First-principles data

- B(OiPr)3 adsorbed on hydroxylated α-Al2O3(0001), with 15.3 bridging OH per nm², adsorbed without dissociation, 0.73/nm²: r²SCAN+rVV10 net Bader charge of the adsorbate 0.00 e, VL shift upon adsorption -0.12 eV
- GeI₄ on α-cristobalite SiO₂(101) with 4.9 single silanols per nm², adsorbed without dissociation, 0.61/nm²: r²SCAN+rVV10 net Bader charge of the adsorbate 0.09 e, VL shift upon adsorption -0.27 eV
- SiMe3(OMe) adsorbed on Si(100)-(2×1), with one H on each dimer atom, adsorbed without dissociation, 0.85/nm²: r²SCAN+rVV10 net Bader charge of the adsorbate -0.01 e, VL shift upon adsorption -0.11 eV
- CF₄/θ-TaN(0001) with a full monolayer of NH on the next-layer N positions, adsorbed without dissociation, 1.12/nm²: r²SCAN+rVV10 (remark: an idealized termination) net Bader charge of the adsorbate -0.02 e, ΔΦ -0.03 eV
- atomic Al adsorbed on Al/Sc-terminated Al3Sc(111) precovered with 16.4 Al per nm², simulation cell of 1.16 nm² in the surface plane: rev-vdW-DF2 (remark: the surface itself rearranges; the layer rearranges into a lower form than its reference; an adsorbed state may be short-lived) net Bader charge of the adsorbate 0.18 e, Δφ on adsorption 0.06 eV, highest harmonic vibrational frequency of the adsorbate 186 1/cm
- CH₃CC adsorbate on a Sc/Si-terminated ScSi(010) slab (bulk axes c < a < b): rev-vdW-DF2 net Bader charge of the adsorbate -1.91 e, Δφ on adsorption at 1.16 nm² per adsorbate 0.29 eV, highest harmonic vibrational frequency of the adsorbate 2948 1/cm
- Mo(NH3)(OH) adsorbed on Mo/N-terminated β-Mo2N(001): rev-vdW-DF2 net Bader charge of the adsorbate 0.01 e, Δφ on adsorption at 1.08 nm² per adsorbate -0.97 eV, highest harmonic vibrational frequency of the adsorbate 3557 1/cm
- C2H5 adsorbed on Al/Co-terminated CoAl(110): rev-vdW-DF2 net Bader charge of the adsorbate -0.59 e, Δφ on adsorption at 0.91 nm² per adsorbate -0.50 eV, highest harmonic vibrational frequency of the adsorbate 2986 1/cm
- GaCl3 adsorbed on bare β-Ga2O3(010), coverage 0.73 per nm², intact: r²SCAN+rVV10 (remark: the surface is metastable, as it has a lower form; at best metastable, as a reacted form is lower in r2SCAN+rVV10) net Bader charge of the adsorbate 0.06 e, VL shift upon adsorption 0.00 eV
- MoO₂Cl₂ on clean Ge(100)-p(2×2) with buckled dimers, adsorbed without dissociation, 0.78/nm²: r²SCAN+rVV10 net Bader charge of the adsorbate -0.64 e, VL shift upon adsorption 0.42 eV
- TiN(111) with 1 ML O on the next N sites, H on 1/3 of the O, and adsorbed CF₂, adsorbed without dissociation, 1.08/nm²: r²SCAN+rVV10 (remark: an idealized termination; at best metastable, as a reacted form is lower in r2SCAN+rVV10) net Bader charge of the adsorbate 0.10 e, ΔΦ 0.50 eV
- O2 adsorbed on Ir(111) precovered with 1.9 CH2CHCH2 per nm², 1.03 nm² cell: rev-vdW-DF2 net Bader charge of the adsorbate -0.78 e, Δφ on adsorption 0.25 eV, highest harmonic vibrational frequency of the adsorbate 646 1/cm